First-principles data

| crystal | symmetry | case | functional | remark | substitution energy [eV] |
|---|---|---|---|---|---|
| B20 PtAl | P213 | Cu substituting for Al, 1 in 16 | HSE06 | - | 2.32 |
| CdHgSe2 | I-42d | As_Se, 1/16 substitution | r²SCAN+SOC | doubtful: it includes the strain energy of another functional's geometry | 1.60 |
| CaTi2O4 | Cmcm | Ni_Ti, 1/12 substitution | r²SCAN+rVV10 | doubtful: it includes the strain energy of another functional's geometry | 3.38 |
| Cu2Al3 | P-3m1 | Pb_Cu, 1/12 substitution | PBEsol+D3(BJ) | doubtful: it includes the strain energy of another functional's geometry | 3.42 |
| CaTiF6 | C2/m | Lu substituting for Ca, 1 in 4 | r²SCAN+rVV10 | doubtful: the cells may differ in a second way, such as a distortion that only some of them made, so their differences needn't come from the stated change | -0.43 |
| Nb2Fe3Co | R-3m | Ni_Fe, 1/12 substitution | PBEsol | - | 0.01 |
| TaTi3C4 | Pm-3m | Ge_C (next to 2 Ta and 4 Ti), 1/16 substitution | PET-MAD-S 1.6 (machine-learned potential) | - | 3.55 |
| RbP2H3O6 | P-1 | Se_P (site 2 of 2), 1/4 substitution | r²SCAN+rVV10 | doubtful: it includes the strain energy of another functional's geometry | 5.91 |
| Ti6PdAu | Pm-3 | Zn_Pd, 1/4 substitution | PBEsol | - | 0.82 |
| PbCdSn2Se4 | P-1 | Sb substituting for Pb, 1 in 4 | r2SCAN | - | 1.73 |
| Ag4Al7 | P1 | Li_Ag (site 2 of 4), 1/12 substitution | HSE06 | - | -0.52 |
| NbCo2 | Fd-3m | In_Nb, 1/8 substitution | MS-B86bl | doubtful: it includes the strain energy of another functional's geometry | 0.33 |
| triclinic bismuth orthotantalate | - | Nb_Bi (site 1 of 2), 1/4 substitution | PBEsol | - | -0.94 |
| BaPtAs2O8 | C2/m | Sn_As, 1/6 substitution | HSE06 | doubtful: two programs disagree under PBEsol | 2.44 |
| ZrNb2VN4 | Pmm2 | Ti_Nb (site 1 of 2), 1/8 substitution | r2SCAN | - | -1.00 |
| Ru4FeAl3 | P4/mmm | Co_Fe, 1/4 substitution | PBEsol | - | 0.59 |